bare Cu(111) surface relative to amorphous SiO2 with 4.1 OH nm⁻², initial uptake of pentakis(dimethylamido)tantalum after the inhibitor (dimethylamino)trimethylsilane (100 Pa; a full layer wherever it stays), P_prec = 10 Pa
functional: transition-state theory on r2SCAN+rVV10 (no better than guessing on published processes)
remark: this method missed its lab check on sticking probabilities; first steps on ideal surfaces, not a film's selectivity; one patch of a glass that a learned potential made; the slab has a lower form; this approach missed its lab check on selectivity; uptake on Cu(111) may be too high; uptake on SiO2 may be too high
log10 of the uptake rate on Cu(111) over that on SiO2 (150 °C): 39.3
log10 of the uptake rate on Cu(111) over that on SiO2 (250 °C): 33.4